DFT results

r2SCAN meta-GGA gives a Ba3GeMgN4(101) slab (Pnna) a surface energy of 0.88 J/m2.

r²SCAN+rVV10 with independent particles and HSE06's gap predicts that ordered InTe0.125S0.875 (R3m) has a spread of the onset of absorption between polarisations of 0.92 eV, an electronic permittivity by independent particles of 6.81, a limiting solar efficiency of a film 500 nm thick of 25.0 % and an absorption coefficient at 589 nm of 1.80 per μm.